First-principles data

According to ωB97X-D3(BJ), gaseous Mo(SiH2I)I3 has a net dipole moment of 2.61 D.
At the HISS level, the complex formed by a vacancy on the indium sublattice and zinc substituting for indium in bixbyite diindium trioxide (on the In site with 6 O neighbours at a mean 2.18 Å and the In site with 6 O neighbours at a mean 2.19 Å, net spin 3 μB at charge +1 and 2 μB at charge 0) (remark: the same atoms are lower as another defect; the spin is unsure) shows a ΔQ (+1/0) of 3.12 amu^½ Å and a maximum ionic displacement between the +1 and 0 charge states of 0.17 angstrom.
According to optB88-vdW//rev-vdW-DF2, CH3CH2I* → CH3CHI* + H* on Mo(110) already carrying 2.7 × 10¹⁴ CH2CHCH2/cm² (1.12 nm² cell) (remark: the same calculation in rev-vdW-DF2 missed its lab check on clean surfaces' barriers; the barrier may be too high, as the path starts above the reactants' lowest state; any barrier to entering the layer is left out; a reactant or product has no intact minimum; further bonds break past the saddle) has a transition-state energy relative to the gas-phase reactant of -0.22 eV.
At the r2SCAN level, Li on Nb's site in NbB2 [P6/mmm] shows a QTAIM atomic charge q(Li) of 0.88 e, a magnetic moment on the Li atom of 0 μB, a relaxation volume ΔV_rel of -2.8 Å^3, a shortest lithium-boron distance of 2.41 angstrom and a shortest lithium-niobium distance of 3.09 angstrom.
At the harmonic transition-state theory on optB88-vdW//rev-vdW-DF2 level, SiH3CH3(a) → SiH2CH3(a) + H(a) on Si-terminated Mo3Si(110) predosed to a coverage of 11.1 C atoms/nm² (1.35 nm² cell) (remark: the same calculation in rev-vdW-DF2 missed its lab check on clean surfaces' barriers; the layer has a lower arrangement that the search missed; the surface itself rearranges; counts from the reactant's rearranged layer; may include a further rebuilding of the surface; any barrier to entering the layer is left out) shows a log₁₀ of the reaction probability per gas-surface collision at 300 °C, without blocking by the layer of -4.3.
At the r2SCAN level, B on N's site in BN [F-43m] (net spin 0 μB at charge +4 and 1 μB at charge +3) (remark: one charge is never the lowest (negative U); an unsure charge correction; such energies were too low in their lab check) shows a vertical transition energy for radiative electron capture, initial charge state +4 of 3.23 eV and a vertical photoionisation energy for hole release from charge state +4 of 1.77 eV.
According to HISS, an H-decorated N dangling bond with two Si neighbours near the interface of Si3N4 on the polar surfaces of Al0.25Ga0.75N (5.3 Å into the amorphous Si3N4 from interface 1, the metal face, (0001), of Al0.25Ga0.75N against Si3N4) (remark: one site in one model; shallow levels aren't counted; a lower structure may be missing; a form with H as a separate proton is probably lower) has a lowest-energy charge state over the entire Al0.25Ga0.75N bandgap of 0.00 e.
At the HSE06 at r2SCAN's lattice level, the complex formed by gallium on the antimony site and beryllium substituting for gallium in zinc-blende gallium(III) antimonide (charge -1, C3v symmetry, local vibrational mode: the 2nd highest of 2 found about its light atoms) shows a harmonic frequency calculated in the 64-atom host supercell with one k-point of 254 cm^-1.
At the r2SCAN+rVV10 level, N-substituted o-HfO2 (Pca2₁, polar) with N on 3.12% of anion sites and compensating vacancies on 1.56% of O sites ((001) film at 0% biaxial strain, Hf32O61N2 cell) (remark: not checked against measurements) shows a theoretical band gap (counting any defect levels) of 3.81 eV.
According to PW6B95-D3(BJ)//ωB97X-D3(BJ), the gas-phase oxidative addition Rh(C2H4)2(acac) + SiH2Cl2 → Rh(SiH2Cl)(C2H4)2(acac)Cl (acac: acetylacetonate) (remark: the same calculation in ωB97M-V missed its lab check on activation energies; part of the path wasn't followed, so the barrier may be higher) has an enthalpy of activation at 298 K (singlet pathway, from separated reactants) of 62.7 kJ/mol.
At the r2SCAN + T-matrix level, silicon substituting for aluminum in aluminium antimonide [F-43m] (charge -1, Si relaxed off the site, like an interstitial beside a vacancy) (remark: not checked against measurements; the defect's scattering is probably a little low; a charged defect's resonance can depend on the cell's size) shows a frequency of the lowest phonon-scattering resonance, sharp or broad, determined from scattering phase shifts of 1.2 THz.
According to r2SCAN+rVV10//rev-vdW-DF2, CF2C(O)CC(CF)O adsorbed on η2-CuAl(001) terminated by Al and Cu (axes b < c < a) (remark: the same calculation in rev-vdW-DF2 missed its lab check; some starts fell apart, so it may be short-lived) has a formation energy with H2O(g), CH4(g), HF(g) and H2(g) as reference species of 9.73 eV.
According to HSE06, Au on Si's site next to Sb on Si's site in diamond cubic Si [Fd-3m] (charge +1, spin 1/2, about Cs symmetry, nucleus: Si with 3 Si at 2.32 to 2.35 Å and 1 Au at 2.42 Å, with the most spin) (remark: the ground state is unsure; the isotropic part lacks core polarization) has a smallest-magnitude principal value of the ²⁹Si hyperfine tensor of -52.2 MHz, an intermediate-magnitude principal value of the ²⁹Si hyperfine tensor of -52.5 MHz and a ²⁹Si A-tensor eigenvalue of greatest magnitude of -154 MHz.
According to rev-vdW-DF2, the reaction N2O* → N2* + O* on Rh(111) precovered with 3.0 PF3 per nm² (1.01 nm² cell) has a length of the breaking N-O bond in the transition state of 1.43 angstrom, a ν_imag of the transition state (magnitude, slab frozen) of 199 cm^-1, a net atomic Bader charges summed over the adsorbate in the transition state of -0.69 e and a ΔE_ZPE‡ for the forward reaction of -0.08 eV.
According to r2SCAN, the complex formed by a vacancy on the oxygen sublattice and lanthanum substituting for zirconium in ordered Hf0.5Zr0.5O2 [Pc] (on the O site with 1 Hf + 2 Zr neighbours at a mean 2.11 Å, net spin 0 μB at charge -1 and 1 μB at charge -2) (remark: one charge is never the lowest (negative U); this method missed its lab check) has a (-1/-2) double acceptor level above the valence band of 4.39 eV and a (-1/-2) double acceptor level below the conduction band of 0.07 eV.
At the ωB97M-V/SMD//B3LYP-D4 level, the aqueous cleavage of the Si-O bond of Si-OH at a corner of the cage Si4O6, whose other corners bear H (a cluster model of SiO2) by F⁻ (3 further explicit waters, etchant at 1 mol/L, an alternative to the lowest path found, associative path) (remark: this method missed its lab check) shows a ΔG‡(25 °C, largest rise from reactants or any earlier minimum) of 115.5 kJ/mol.
At the r2SCAN level, an O atom (bonded to 1 In and 3 Zn; 2.63 Å from the defect) at an O vacancy holding one H (charge +1; as H on metal; the missing O was bonded to 1 Ga and 3 Zn; nearest metals Zn at 2.0 Å, Zn at 2.2 Å, Ga at 2.3 Å, Zn at 2.7 Å and Zn at 3.3 Å) in amorphous oxide with a metal composition of In:Ga:Zn = 2:1:2 (remark: such values missed their lab check; a learned potential made the glass) shows a C_Q (e²qQ/h) of ¹⁷O of 1.73 MHz and a η (EFG) of 0.51.
According to r2SCAN+rVV10, initially bare Ir(100), after adsorbing 0.9 Cl per nm² (1.18 nm² cell) (remark: this method missed its lab check on level shifts) has a work function (WF) of 5.66 eV and a Δφ vs. the unmodified surface of -0.08 eV.
At the PBEsol on rescaled r2SCAN geometries level, argon trapped by the silicon vacancy in dinickel silicide [Pnma] (remark: not checked against measurements; the whole cell distorts with the interstitial, so it may depend much on the cell's size; the small cell strains the interstitial, raising its energy) shows a common logarithm of the vacancy content per matrix atom that puts half of the Ar in Ar–vacancy complexes at 100 °C of -69.2, a common logarithm of the vacancy content per matrix atom that puts half of the Ar in Ar–vacancy complexes at 400 °C of -38.5 and a common logarithm of the vacancy content per matrix atom that puts half of the Ar in Ar–vacancy complexes at 800 °C of -24.2.
At the r2SCAN level, a rhenium interstitial in TiAlN2 [I4_1/amd] (an ordered alloy) (remark: not checked against measurements) shows a heat of solution of Re from bulk rhenium of 11.31 eV.
According to PBEsol, diffusion of the pair of substitutional Si and a vacancy on Ta sites along the (11-22) twin boundary in WC-type TaN (remark: not checked against measurements; not relaxed in its magnetic state) has a point-defect segregation energy from bulk TaN (negative if exothermic) of -3.21 eV.
At the LAK on r2SCAN geometries level, a Zn atom (bonded to 4 O; 2.61 Å from the defect) at interstitial H (charge +1; as a hydroxyl; nearest metals Zn at 2.4 Å, Zn at 2.4 Å, Zn at 2.5 Å, Ga at 2.6 Å and Zn at 2.6 Å) in amorphous In-Ga-Zn oxide (In:Ga:Zn = 1:3:6) (remark: such values missed their lab check; a learned potential made the glass; the sign means little, as η is near 1) shows a ⁶⁷Zn quadrupolar coupling constant C_Q of 22.2 MHz.
According to r2SCAN on HSE06 geometries, manganese substituting for titanium in rutile (titanium(IV) oxide) (charge +1, spin 2, about C1 symmetry, nucleus: Mn with 6 O at 1.86 to 1.96 Å, part of the defect and with the most spin) (remark: a lower, rearranged state exists) has a site spin magnetisation (Voronoi-cell integration) of 2.729 electrons.
According to RPBE on r2SCAN geometries, one impact of a neutral 5 eV O atom on fluorinated (-111) facet of m-HfO2 carrying 18.3 F per nm² (incident along the normal, on a line that passes 1.14 Å from F 1.0 Å above the top and 1.30 Å from Hf 0.5 Å below the top, slab at 0 K, at the moment of the greatest force on the projectile) (remark: not checked against measurements; one trajectory, not a mean) has a potential energy U, with U = 0 for the slab at rest and the projectile infinitely far away of 3.21 eV.
At the transition-state theory on ωB97M-V//r2SCAN+rVV10 level, the reaction GeH3SiH3(g) + H* → SiH3* + GeH4(g) (exchange with a surface group; the two bonds swap partners) at a surface Ge atom on H-covered Ge(111) (1.25 nm² cell) (remark: not checked against measurements) shows a log rate (base 10, s⁻¹ per free site) with the gas at 1 Torr as the initial state, at 300 °C of -17.8, a log rate (base 10, s⁻¹ per free site) with the gas at 1 Torr as the initial state, at 400 °C of -14.7, a log rate (base 10, s⁻¹ per free site) with the gas at 1 Torr as the initial state, at 500 °C of -12.4, a log10 k (s⁻¹) for barrier crossing from the adsorbed state, 300 °C of -9.4, a log10 k (s⁻¹) for barrier crossing from the adsorbed state, 400 °C of -6.1 and a log10 k (s⁻¹) for barrier crossing from the adsorbed state, 500 °C of -3.6.
According to PBEsol on HSE06 geometries, the complex formed by beryllium at a substitutional site and beryllium at a substitutional site in diamond (carbon) (charge 0, spin 1, about C3v symmetry) has a summed spin population Σρ(Be) of 0.19 electrons and a summed spin population Σρ(C) of 1.81 electrons.
According to r2SCAN+rVV10, a V atom (in C3H8O2V; bonded to 2 O and H, and to O of the surface) of the adsorbed product of the step O-VO(OiPr)2* → O-VHO(OiPr)* + Me2C=O (earlier: VO(OiPr)3 binds at O-H and loses OiPr as iPrOH) on (101) surface of α-cristobalite SiO2 with a single-silanol density of 4.9 nm⁻² (coverage 0.61 per nm²) (remark: the product may have lower forms) has a d_min(V–O) of 1.57 angstrom, a maximum V–O bond length of 1.75 angstrom, a V-H bond distance of 1.62 angstrom, an adsorbate–surface V–O bond length of 1.77 angstrom and a vertical position with respect to the top non-H surface atom prior to adsorption of 1.3 angstrom.
According to LAK on r2SCAN geometries, a Zn atom (bonded to 4 O; 3.62 Å from the defect) at an O vacancy (charge +2; the missing O was bonded to 3 Zn; nearest metals Zn at 2.1 Å, Zn at 2.7 Å, Zn at 2.7 Å, Ga at 3.2 Å and Zn at 3.3 Å) in a-Ga-Zn-O (cation ratio Ga:Zn = 1:2) (remark: such values missed their lab check; a learned potential made the glass; includes a lasting rearrangement of the glass) has a ⁶⁷Zn quadrupolar coupling constant C_Q of 25.7 MHz.
At the transition-state theory on rev-vdW-DF2//r2SCAN+rVV10 level, the reaction O-H* + AlMe3 → O-AlMe2* + CH4 (first ligand exchange) on GaAs(110), with one OH on each top Ga and one H on each top As (1.35 nm² cell) (remark: r2SCAN+rVV10 missed its lab check on barriers) shows a log rate (base 10, s⁻¹ per free site) with the gas at 1 Torr as the initial state, at 300 °C of 4.3, a log rate (base 10, s⁻¹ per free site) with the gas at 1 Torr as the initial state, at 400 °C of 3.5, a log10 k (s⁻¹) for barrier crossing from the adsorbed state, 100 °C of 4.2, a log10 k (s⁻¹) for barrier crossing from the adsorbed state, 200 °C of 6.1, a log10 k (s⁻¹) for barrier crossing from the adsorbed state, 300 °C of 7.4 and a log10 k (s⁻¹) for barrier crossing from the adsorbed state, 400 °C of 8.2.
At the r2SCAN+rVV10 level, trisilylamine adsorbed on fluorinated rutile SnO2(110), with 4.7 terminal F and 4.7 bridging F per nm² (coverage 0.78 per nm², intact) (remark: the gap nearly closes, so it's sensitive to the cell and method; at best metastable, as a reacted form is lower in r2SCAN+rVV10) shows a smallest interatomic distance between non-bonded adsorbate Si and surface F atoms of 3.14 angstrom, a maximum adsorption-induced Si–N bond length change of 0.019 angstrom and a maximum adsorption-induced Si–H bond length change of -0.010 angstrom.
According to ωB97M-V/SMD//B3LYP-D4, the second transition state in the aqueous cleavage of the Ti-N bond of Ti(OH)3-NHTi(OH)3 (a cluster model of the oxidised surface of a nitride of Ti) by HF with H3O⁺ (3 further explicit waters, etchant at 1 mol/L, its parts already together, a path on which the metal first binds the new group; at this point: Ti-N breaks) has a Wiberg bond index (WBI) for the Ti-N bond to the departing group of 0.04.
According to ωB97X-D3(BJ), the gas-phase protolysis Nb(CH3)3Cl2 + CH3OH → Nb(CH3O)(CH3)3Cl + HCl has a length of the first reactant's niobium–chlorine bond undergoing reaction of 2.32 angstrom, a Mayer's bond order for the reacting niobium-chlorine bond in the first-listed reactant of 1.15, a Hirshfeld atomic charge on niobium in reactant 1 of 0.79 e, a length of the reacting H–O bond in the second reactant of 0.96 angstrom and a H–O Mayer bond order in the second reactant (reacting bond) of 0.98.